{"formula": "Pt6Bi2P", "sg": "C2/m", "xc": "DFT-r2SCAN", "perceptual lightness L*": 80, "a* (CIELAB colour)": 0.00, "CIELAB b*": 0.00, "CIELAB chroma C*": 0.00}
{"formula": "orthorhombic YBO2Te", "sg": "No. 36", "xc": "DFT-r2SCAN", "Te 5s electron count per atom (filled states)": 1.7, "centre of gravity of the occupied Te 5s states with respect to the top of the valence band [eV]": -10.30, "Te 5p electron count per atom (filled states)": 4.7, "centre of gravity of the occupied Te 5p states with respect to the top of the valence band [eV]": -1.76}